Computed values

With r²SCAN, we obtain for a Zn atom (bonded to 4 O; to 5 O without the defect; 3.48 Å from the defect) at interstitial H (charge +1; as a hydroxyl; nearest metals Zn at 2.3 Å, In at 2.7 Å, Zn at 2.7 Å, Zn at 2.8 Å and In at 2.8 Å) in amorphous InZnO_x (In/Zn = 1/3) (remark: such values missed their lab check; a learned potential made the glass) a QCC C_Q for Zn-67 of 39.9 MHz and an EFG tensor asymmetry of 0.36.
With LAK on r²SCAN geometries, we obtain for a Zn atom (bonded to 5 O; 3.65 Å from the defect) at interstitial H (charge +1; as a hydroxyl; nearest metals Ga at 2.4 Å, In at 2.6 Å, Ga at 2.8 Å, Ga at 2.9 Å and Zn at 3.0 Å) in amorphous InGaZnO4 (remark: such values missed their lab check; a learned potential made the glass; includes a lasting rearrangement of the glass) a QCC C_Q for Zn-67 of -20.4 MHz.
Calculations on a Zn atom (bonded to 3 O; to 4 O without the defect; 3.24 Å from the defect) at interstitial H (charge -1; as a hydroxyl; nearest metals Zn at 2.3 Å, Zn at 2.4 Å, In at 2.7 Å, In at 2.7 Å and In at 3.1 Å) in amorphous In-Ga-Zn-O (In:Ga:Zn = 5:1:6) with HSE06 on r²SCAN geometries (remark: such values missed their lab check; a learned potential made the glass; metals trap two of the electrons, and in HSE06 such forms are almost never as stable as charge +1; includes a lasting rearrangement of the glass) yield a QCC C_Q for Zn-67 of 19.4 MHz.
With r²SCAN, we obtain for a Zn atom (bonded to 4 O; 3.73 Å from the defect) at an O vacancy holding two H (charge +2; as one H on metal and a hydroxyl; the missing O was bonded to 3 In and 1 Zn; nearest metals In at 2.0 Å, In at 2.5 Å, In at 2.6 Å, Zn at 2.6 Å and In at 3.6 Å) in amorphous In-Ga-Zn-O (In:Ga:Zn = 5:1:3) (remark: such values missed their lab check; a learned potential made the glass; the sign means little, as η is near 1) a QCC C_Q for Zn-67 of -23.7 MHz and an EFG tensor asymmetry of 0.99.
Calculations on a Zn atom (bonded to 4 O at 1.93 to 2.06 Å) in amorphous In-Ga-Zn oxide (In:Ga:Zn = 3:1:1) (defect-free, quenched sample 2) with r²SCAN with semicore states (remark: such values missed their lab check; a learned potential made the glass) yield a QCC C_Q for Zn-67 of 22.7 MHz.
Calculations on a Zn atom (neighbours O at 1.86, 1.93 and 1.95 Å; nearest metal Ga at 2.91 Å; 3.51 Å from the defect) at interstitial H (charge +1; as a hydroxyl; nearest metals Ga at 2.4 Å, Ga at 2.5 Å, Ga at 2.5 Å, Ga at 2.7 Å and In at 3.2 Å) in amorphous In-Ga-Zn-O (In:Ga:Zn = 1:3:2) with r²SCAN (remark: such values missed their lab check; a learned potential made the glass) yield a QCC C_Q for Zn-67 of 50.0 MHz and an EFG tensor asymmetry of 0.39.
Calculations on a Zn atom (bonded to 4 O at 1.90 to 1.98 Å) in amorphous In-Ga-Zn-O (In:Ga:Zn = 1:4:1) (defect-free, quenched sample 2) with LAK on r²SCAN geometries (remark: such values missed their lab check; a learned potential made the glass) yield a QCC C_Q for Zn-67 of 14.7 MHz.
Calculations on a Zn atom (bonded to 4 O at 1.87 to 2.17 Å) in amorphous InZnO_x (In/Zn = 1/1) (defect-free, quenched sample 4) with HSE06 on r²SCAN geometries (remark: such values missed their lab check; a learned potential made the glass; the sign means little, as η is near 1) yield a QCC C_Q for Zn-67 of 23.8 MHz.
With r²SCAN, we obtain for a Zn atom (bonded to 3 O and 1 H; to 4 O without the defect; 1.99 Å from the defect) at an O vacancy holding one H (charge -1; as H on metal; the missing O was bonded to 2 In and 2 Zn; nearest metals Zn at 2.0 Å, In at 2.1 Å, In at 2.3 Å, Zn at 2.4 Å and Ga at 2.7 Å) in amorphous In-Ga-Zn oxide (In:Ga:Zn = 2:1:2) (remark: such values missed their lab check; a learned potential made the glass; it may ionize in a larger cell; metals trap two of the electrons, and in HSE06 such forms are almost never as stable as charge +1) a QCC C_Q for Zn-67 of 20.2 MHz and an EFG tensor asymmetry of 0.71.
With LAK on r²SCAN geometries, we obtain for a Zn atom (bonded to 3 O; to 4 O without the defect; 2.77 Å from the defect) at an O vacancy (charge +2; the missing O was bonded to 2 Ga and 2 Zn; nearest metals Ga at 1.8 Å, Ga at 2.4 Å, Zn at 2.5 Å, Zn at 2.8 Å and Zn at 2.8 Å) in amorphous GaZnO_x (Ga/Zn = 1/1) (remark: such values missed their lab check; a learned potential made the glass; includes a lasting rearrangement of the glass) a QCC C_Q for Zn-67 of 53.4 MHz.
With HSE06 on r²SCAN geometries, we obtain for a Zn atom (neighbours O at 1.95, 1.98, 2.02 and 2.10 Å; nearest metal Ga at 2.97 Å; 3.84 Å from the defect) at interstitial H (charge +1; as a hydroxyl; nearest metals Ga at 2.4 Å, In at 2.5 Å, Ga at 2.5 Å, Zn at 2.6 Å and Ga at 2.9 Å) in amorphous In-Ga-Zn-O (In:Ga:Zn = 2:2:1) (remark: such values missed their lab check; a learned potential made the glass) a QCC C_Q for Zn-67 of 26.9 MHz and an EFG tensor asymmetry of 0.72.
With HSE06 on r²SCAN geometries, we obtain for a Zn atom (bonded to 3 O; to 4 O without the defect; 2.41 Å from the defect) at an O vacancy holding two H (charge +2; as one H on metal and a hydroxyl; the missing O was bonded to 2 Ga and 1 Zn; nearest metals Ga at 1.4 Å, Zn at 1.9 Å, Ga at 2.3 Å, Zn at 3.6 Å and Zn at 3.6 Å) in amorphous Ga-Zn oxide (Ga:Zn = 1:5) (remark: such values missed their lab check; a learned potential made the glass; includes a lasting rearrangement of the glass) a QCC C_Q for Zn-67 of 52.2 MHz.
Calculations on a Zn atom (bonded to 4 O; 3.75 Å from the defect) at an O vacancy (charge +2; the missing O was bonded to 1 In and 2 Zn; nearest metals In at 2.3 Å, Zn at 2.6 Å, Zn at 2.9 Å, Zn at 2.9 Å and Zn at 3.1 Å) in amorphous In-Ga-Zn-O (In:Ga:Zn = 1:3:6) with LAK on r²SCAN geometries (remark: such values missed their lab check; a learned potential made the glass) yield a QCC C_Q for Zn-67 of 17.6 MHz.
With LAK on r²SCAN geometries, we obtain for a Zn atom (bonded to 4 O; 2.72 Å from the defect) at interstitial H (charge +1; as a hydroxyl; nearest metals Zn at 2.5 Å, Zn at 2.5 Å, Zn at 2.7 Å, Zn at 2.9 Å and Zn at 3.2 Å) in amorphous GaZnO_x (Ga/Zn = 1/2) (remark: such values missed their lab check; a learned potential made the glass; includes a lasting rearrangement of the glass) a QCC C_Q for Zn-67 of 20.1 MHz.
Calculations on a Zn atom (bonded to 5 O at 1.94 to 2.49 Å) in amorphous In-Ga-Zn-O (In:Ga:Zn = 3:1:2) (defect-free, quenched sample 6) with HSE06 on r²SCAN geometries (remark: such values missed their lab check; a learned potential made the glass) yield a QCC C_Q for Zn-67 of -14.3 MHz.
Calculations on a Zn atom (bonded to 4 O; 3.59 Å from the defect) at an O vacancy (charge 0; the missing O was bonded to 1 In and 3 Zn; nearest metals In at 1.6 Å, Zn at 1.8 Å, Zn at 2.3 Å, Zn at 2.4 Å and Ga at 3.6 Å) in amorphous In-Ga-Zn-O (In:Ga:Zn = 1:1:2) with r²SCAN (remark: such values missed their lab check; a learned potential made the glass) yield a QCC C_Q for Zn-67 of -16.2 MHz and an EFG tensor asymmetry of 0.06.